Simulation summary

At the PBE level, Ni4TiW [No. 12] shows a separation of the closest pair of atoms of 2.551 Å. According to PBE, Al3CuTi2 [No. 8] has a separation of the closest pair of atoms of 2.675 Å. According to PBEsol, a (010)-oriented surface of γ-aluminum hydride (7.3 Å thick layer) has a separation of the closest pair of atoms of 1.594 Å. At the LDA level, MoSi4W [No. 12] shows a separation of the closest pair of atoms of 2.573 Å. According to PBEsol, C4PdPtRb4 [No. 12] has a separation of the closest pair of atoms of 1.274 Å. At the PBEsol level, BiK2SbTe4 [No. 12] shows a separation of the closest pair of atoms of 3.068 Å. According to PBEsol, Ru2GaBi [P21] has a separation of the closest pair of atoms of 2.522 Å. At the PBE level, S4TiZr [No. 11] shows a separation of the closest pair of atoms of 2.422 Å. At the r2SCAN level, HfTiO4 [C2/m] shows a separation of the closest pair of atoms of 1.814 Å. According to PBE, copper diphosphide [No. 14] has a separation of the closest pair of atoms of 2.215 Å. At the PBE level, Bi2Sb2SeTe5 [No. 8] shows a separation of the closest pair of atoms of 2.875 Å. According to PBEsol, Ge3Se2SnTe2 [No. 8] has a separation of the closest pair of atoms of 2.611 Å. At the PBE level, Li3Mg2 [C2/m] shows a separation of the closest pair of atoms of 2.906 Å. According to PBE, NbO2 [C2/m] has a separation of the closest pair of atoms of 1.787 Å. At the r2SCAN level, Ge2NbSi2W [No. 12] shows a separation of the closest pair of atoms of 2.650 Å. According to PBEsol, GePd2Si [No. 11] has a separation of the closest pair of atoms of 2.422 Å.